DFT results

r2SCAN-D4//ωB97X-D3(BJ) predicts that the F-loss channel forming CF₂Cl⁻ in DEA to gaseous CF₃Cl (remark: not checked against measurements) has a thermochemical reaction threshold ΔE(0 K) of 3.21 eV.
ωB97M-V/C-PCM//B3LYP-D4 predicts that the aqueous cleavage of the Ge-O bond of Ge(OH)3-OGeH3 (a cluster model of GeO2) by F⁻ (3 further explicit waters, etchant at 1 mol/L, associative path) (remark: this method missed its lab check) has a maximum Gibbs energy rise from the reactants or any minimum to a later transition state at 25 °C of 62.2 kJ/mol and a log10 of the pseudo-first-order Eyring rate constant per bond in s⁻¹ at 25 °C and 1 mol/L etchant of 1.9.
RPBE on rescaled r2SCAN geometries predicts that a free-standing 0.47 nm thick (110) film of Nb [Im-3m] (2 atomic layers, 300 K, current along [1-1-1]) (remark: not checked against measurements) has a ballistic conductance divided by width (Gb/W) of 10.1 G₀/nm, a ballistic Landauer conductance per cross-sectional area G/A of 1.65 ×10¹⁵ S/m², a Sharvin conductance per unit area relative to the bulk value of 0.899 and a conductivity ratio σ/σ_bulk assuming equal, constant relaxation times of 0.784.
r2SCAN ΔSCF on r2SCAN+rVV10 geometries gives an F atom (bonded to W; accepting an H bond from O; one of 4 alike) of intact adsorbed WF6 on amorphous InGaZnO₄ surface at a coverage of 6.9 OH per nm² (adsorbed at a surface density of 0.86 × 10¹⁴ per cm²) (remark: not checked against measurements; one small patch, and a learned potential made the glass; the surface is metastable, as it has a lower form; a bond of the surface opens) an EB(F 1s) − EB(F 1s, F bonded to W in WF₆ gas) of -3.54 eV, an initial-state contribution to the fluorine 1s chemical shift from fluorine bonded to tungsten in WF₆ vapour of -2.41 eV and a screening contribution to the F 1s binding energy shift with respect to F bound to W in gaseous WF₆ of -1.13 eV.
r2SCAN meta-GGA gives cleavage through a sheet of S on Mo sites in the (110) plane of Mo [Im-3m] (3.56 S per nm² or 1 per 4 primitive cells of the plane, neutral cell, cut between atomic planes 2.23 Å apart, with S on the relaxed surface after cleaving) a QTAIM atomic charge q(S) of -0.92 e, a shortest S-Mo interatomic distance of 2.402 Å and a vertical position of S with respect to the outermost host atom (positive outward) of 1.18 Å.
transition-state theory on rev-vdW-DF2//r2SCAN+rVV10 gives bis(cyclopentadienyl)ruthenium adsorbed on bare W(110) (1.13 nm² cell) (remark: this method missed its lab check on desorption; crowded by its periodic images; the adsorbed molecule has a nearly broken bond) an Arrhenius E_des for intact molecular desorption at 250 °C of 3.16 eV, a log10(k_des/s⁻¹) for molecular desorption at 150 °C of -19.7, a log10(k_des/s⁻¹) for molecular desorption at 250 °C of -12.4, a log10(k_des/s⁻¹) for molecular desorption at 350 °C of -7.6 and a log10(k_des/s⁻¹) for molecular desorption at 450 °C of -4.1.
ωB97M-V//ωB97X-D3(BJ) predicts that the gas-phase dissociation Zr(SiH3)(OMe)3⁻ → Zr(OMe)3 + SiH3⁻ (remark: not checked against measurements) has a ΔE of dissociation at 0 K of 1.35 eV.
r2SCAN+rVV10 with HSE06 band edges gives Ge on Zn's site in ZnTe [F-43m] (remark: a charge may not be stable; spin-orbit coupling matters here, and is left out) an ε(2-/0) − Ev of 2.25 eV and an Ec − ε(2-/0) of 0.07 eV.